When cubic MoRuTaW [F-43m] (+1% biaxial strain in the (001) plane) is calculated with MACE-MPA-0 (machine-learned potential), the strain energy is 3.884 meV per atom and the avg. in-plane stress (+ = tension) is 3.908 GPa.
We ran EAM (force field) on TiW4 [Fmmm] (+0.8% biaxial strain in the (001) plane) and found that its strain energy is 3.069 meV per atom and its avg. in-plane stress (+ = tension) is 3.737 GPa.
When chalcopyrite AgGaSe2 (-1.2% biaxial strain in the (001) plane) is calculated with DFT (PBEsol), the strain energy is 1.271 meV per atom and the avg. in-plane stress (+ = tension) is -0.706 GPa.
We ran MACE-MPA-0 (machine-learned potential) on a sheet of CoFeO4 (+2% biaxial strain in its plane) and found that its strain energy is 6.475 meV per atom and its avg. in-plane σ_2D (tension > 0) is 2.068 N/m.